Simulation summary

formula	symmetry	system	functional	remark	result
HfO2 (hafnium(IV) oxide)	Pca21	Ti_Hf–H_i center, charge -2, spin 1/2, about C1 symmetry	HSE	the electron may be partly the host's own	sum of H atomic spin populations 0.01 electrons; sum of Hf atomic spin populations 0.01 electrons; sum of O atomic spin populations 0.06 electrons; sum of Ti atomic spin populations 0.92 electrons
monoclinic zirconium(IV) oxide	P21/c	Mg_Zr–H_i center, charge 0, spin 1/2, about C1 symmetry	DD-PBE0 on HSE06 geometries	this charge is never the stable one	sum of H atomic spin populations 0.00 electrons; sum of Mg atomic spin populations 0.00 electrons; sum of O atomic spin populations 1.03 electrons; sum of Zr atomic spin populations -0.03 electrons
cubic yttrium sesquioxide	-	Hf_Y–H_i center, charge -1, spin 1/2, on the Y site with 6 O at a mean 2.28 Å, about C1 symmetry	PBEsol on HSE06 geometries	-	sum of H atomic spin populations 0.00 electrons; sum of Hf atomic spin populations 0.01 electrons; sum of O atomic spin populations 0.40 electrons; sum of Y atomic spin populations 0.60 electrons